Crystal  Space group  Functional  Result
MnFe₂Ir  P4/mmm, no. 123  DFT-r2SCAN  Mn 3d partial density of states at the Fermi level per eV per Mn atom 0.17; Fe 3d partial density of states at the Fermi level per eV per Fe atom 0.61; Ir 5d partial density of states at the Fermi level per eV per Ir atom 0.25
Zr₂PtZn  P4/mmm, no. 123  DFT-r2SCAN  Zr 4d partial density of states at the Fermi level per eV per Zr atom 1.03; Pt 5d partial density of states at the Fermi level per eV per Pt atom 0.38; Zn 3d partial density of states at the Fermi level per eV per Zn atom 0.012
HfAu₅  Cmmm, no. 65  DFT-r2SCAN  Hf 5d partial density of states at the Fermi level per eV per Hf atom 1.05; Au 5d partial density of states at the Fermi level per eV per Au atom 0.11
MoTe₂  C2/m, no. 12  r²SCAN+rVV10  Mo 4d partial density of states at the Fermi level per eV per Mo atom 0.26; Te 5s partial density of states at the Fermi level per eV per Te atom 0.002; Te 5p partial density of states at the Fermi level per eV per Te atom 0.21